Ca3Ni2P3 in Cmcm; r2SCAN; mean interband ε2 from 800 to 2500 nm: 11
Ta2VTe6 in C2/m; r²SCAN+rVV10; shear modulus: 18.2 GPa; Young's modulus: 45.3 GPa; Poisson ratio: 0.24; density: 7.76 g/cm³; hydrostatic bulk modulus: 27.8 GPa; universal anisotropy index: 2.0
ScHfTi in Cmcm; r2SCAN; absorption of a small sphere in water (400 to 700 nm): 14 μm²/μm³; absorption of a small sphere in water (700 to 1350 nm): 5.2 μm²/μm³
MgTaCoRu in F-43m; r2SCAN; colour CIELAB (L*): 77; colour CIELAB (a*): 2; colour CIELAB (b*): 2; colour CIELAB (C*): 3